Calculations on the (11-20) surface of Sn2Ge3Se2Te3 (R3m) (4.2 Å film) with rMS-RPBEl yield a computed smallest direct gap of 1.020 eV.

With r2SCAN meta-GGA, we obtain for Pt₃PdCoFe₅ (Pmm2) a volume of 13.5 Å³ per atom.